We ran HSE06+D3 on scandium bromide (ScBr₃) (space group P6₃/mmc) and found that its calculated Eg (direct) is 3.13 eV, its density is 3.55 g/cc and its decomposition energy (negative if stable) is 131 meV atom⁻¹. Experiment gives ScBr3 (R-3) an optical gap of 3.5 eV (p to d band edge, approximate, optical absorption) and a density of 3.914 g/cm³.
When ScAgRb₂F₆ (space group R3̄) is calculated with r2SCAN+rVV10, the magnetic moment per atom is 0.00 μB per atom.
When RaGeO₃ (space group C2/c) is calculated with r2SCAN+rVV10, the magnetic moment per atom is 0.00 μB per atom.
We ran r2SCAN, on the structure from r2SCAN+rVV10 on Li₂Na₅P₅O₁₆ (space group Cc) and found that its high-frequency dielectric constant calculated with r2SCAN is 2.24.
We ran Boltzmann equation in PET-MAD, on a structure that the potential relaxed and DFT didn't on SnTi₂O₆ (space group C2/c) (temperature: 300) and found that its Tr(κL)/3 at 300 K (BTE, ML interatomic potential) is 8.46 W/(m·K), its isotropic average of κl at 300 K in the absence of isotopic disorder (MLFF-based Boltzmann transport calculation) is 8.54 W/(m·K), its mean frequency-normalised phonon linewidth at 300 K from MLIP-based Boltzmann transport is 2.0 %, its coherence fraction κC/κL at 300 K (MLIP, BTE) is 7 %, its Γ_4ph/Γ_total of heat-carrying modes (300 K, BTE, ML potential) is 4 % and its phonon MFP at 50% of cumulative κL at 300 K from the Boltzmann transport equation with an MLIP is 57.0 nm.
We ran r²SCAN on CdMgLa (space group P6̄m2) and found that its logarithmic average phonon frequency ω_log in r2SCAN is 7.1 meV, its r2SCAN London penetration depth λL in the clean limit is 67 nm, its coherence length ξ of the defect-free superconductor calculated with the r2SCAN functional is 102 nm, its relative spread of the superconducting gap Δk across the Fermi surface in r2SCAN is 79 %, its λep⟨(ħω)²⟩ with the r²SCAN functional is 81 meV² and its thermodynamic critical field Hc at 0 K is 37 mT.
We ran LDA on MgLa₂O₄ (space group Cmce) and found that its optical permittivity ε_opt is 4.87, its frequency of the lowest Γ-point optical mode is 68 1/cm, its highest Γ-point phonon frequency including LO–TO splitting is 733 1/cm, its Δn(0) is 2.58 and its ω_min of the polar optical modes is 99 1/cm.
When NiSi₅P₄ (space group I4̄) is calculated with r2SCAN+rVV10, the static dielectric constant κ is 17.7.
When CaK₂H₄ (space group I4/mmm) is calculated with r2SCAN+rVV10, the magnetic moment per atom is 0.00 μB per atom.
When TiTlRbO₃ (space group Cmcm) is calculated with r²SCAN, the density is 5.57 g/cc, the decomposition energy (negative if stable) is 13 meV atom⁻¹ and the crystal binding energy relative to isolated atoms is 5.01 eV atom⁻¹.
We ran r²SCAN on Be₂SiSe₄ (space group I4̄) and found that its formation energy is -0.71 eV atom⁻¹.
We ran r²SCAN on TiCaRb₂O₄ (space group I4̄) and found that its density is 3.47 g/cc and its crystal binding energy relative to isolated atoms is 5.17 eV atom⁻¹.
When ReWTe₂ (space group Pm) is calculated with r2SCAN+rVV10, the max. plasma freq. is 2.90 eV and the ratio of the largest to the intermediate principal plasma frequency is 3.6.
When germanium disulfide (GeS₂) (space group I4̄2d) is calculated with HSE06, the calculated Eg (direct) is 3.85 eV.
We ran r²SCAN on V₃ScSm₂O₁₂ (space group I4₁/amd) (window: 700 1000) and found that its strongest IR peak position (700–1000 cm⁻¹) is 762 1/cm, its integrated intensity of the strongest infrared band in the 700–1000 cm⁻¹ region is 4780 km/mol per formula unit, its summed intensity of all IR-active modes within 700–1000 cm⁻¹ per unit volume is 55.50 km/mol per Å³, its relative contribution of the most intense infrared peak in the range 700–1000 cm⁻¹ to the total intensity of the whole spectrum is 26 % and its highest zone-centre vibrational wavenumber excluding the longitudinal-optical (LO) shift is 981 1/cm.
We ran r²SCAN on delta-aluminum oxyhydroxide (space group Pmn2₁) and found that its density is 3.53 g/cc, its decomposition energy (negative if stable) is 26 meV atom⁻¹ and its crystal binding energy relative to isolated atoms is 5.37 eV atom⁻¹. In the lab, AlO(OH) (Pmn21) shows a density of 3.533 g/cm³ (δ).